Calculations on Sr2Zn3(PO4)2(TeO3)2 [P21/c] with r²SCANh yield an electronic permittivity of 3.20, a lowest optical vibration at Γ of -66 cm⁻¹ and a highest vibration at Γ, with the longitudinal shift of 1146 cm⁻¹.
With r2SCAN, we obtain for Na3BiO(OH)4·2H2O [P-1, triclinic] an electronic permittivity of 2.76.
Calculations on GaDy3O6 [Cmc21, orthorhombic] with HSE06 yield an electronic permittivity of 3.69, a lowest optical vibration at Γ of 75 cm⁻¹ and a highest vibration at Γ, with the longitudinal shift of 692 cm⁻¹.
With r²SCANh, we obtain for Mg2Si2As3P [C2, monoclinic] an electronic permittivity of 8.04, a lowest optical vibration at Γ of 95 cm⁻¹ and a highest vibration at Γ, with the longitudinal shift of 485 cm⁻¹.
When Gd2O3 (Ia-3) is measured, the electronic permittivity is 4.41 (square of refractive index). Calculations on monoclinic Gd2O3 [C2/m, monoclinic] with HSE06, on the structure from r²SCAN yield an electronic permittivity of 4.05.
With r2SCAN, we obtain for CdCu2GeSe2S2 [C2, monoclinic] an electronic permittivity of 9.71, a lowest optical vibration of 54 cm⁻¹, a highest vibration at Γ, with the longitudinal shift of 368 cm⁻¹, a largest principal refractive index of 3.22 and a mean Born charge of Ge of 2.78 e.
Calculations on ScAgS2 [R3m, rhombohedral] with r²SCANh yield an electronic permittivity of 6.81, a lowest optical vibration at Γ of 36 cm⁻¹ and a highest vibration at Γ, with the longitudinal shift of 407 cm⁻¹.
With HSE06, we obtain for Ca4Ta2O9 [P-3c1] an electronic permittivity of 3.44, a lowest optical vibration at Γ of 65 cm⁻¹ and a highest vibration at Γ, with the longitudinal shift of 787 cm⁻¹.
With r²SCANh, we obtain for HgY2O4 [Fd-3m, cubic] an electronic permittivity of 4.26, a lowest optical vibration at Γ of 64 cm⁻¹ and a highest vibration at Γ, with the longitudinal shift of 560 cm⁻¹.
Calculations on MoY2O6 [C2/c, monoclinic] with HSE06 yield an electronic permittivity of 4.06, a lowest optical vibration at Γ of 91 cm⁻¹ and a highest vibration at Γ, with the longitudinal shift of 912 cm⁻¹.
Calculations on LaCr3B4O12 [R32, rhombohedral] with HSE06, on the structure from r²SCAN+U yield an electronic permittivity of 3.74.
Calculations on V2As24O41 [P222, orthorhombic] with r2SCAN yield an electronic permittivity of 5.38, a lowest optical vibration of -282 cm⁻¹ and a highest vibration at Γ, with the longitudinal shift of 824 cm⁻¹.
Calculations on BeZnTe2 [P-4m2, tetragonal] with r²SCANh yield an electronic permittivity of 7.05, a lowest optical vibration at Γ of 79 cm⁻¹ and a highest vibration at Γ, with the longitudinal shift of 484 cm⁻¹.
Calculations on InVO4 [Cmcm] with r²SCANh yield an electronic permittivity of 3.69, a lowest optical vibration at Γ of 110 cm⁻¹ and a highest vibration at Γ, with the longitudinal shift of 1033 cm⁻¹.
Calculations on TiMnLiO4 [P4322, tetragonal] with HSE06, on the structure from r²SCAN yield an electronic permittivity of 4.34.
With r2SCAN, we obtain for ScBiO4 [I41md, tetragonal] an electronic permittivity of 5.56, a lowest optical vibration at Γ of 81 cm⁻¹, a highest vibration at Γ, with the longitudinal shift of 685 cm⁻¹ and a mean frequency of the polar vibrations of 263 cm⁻¹.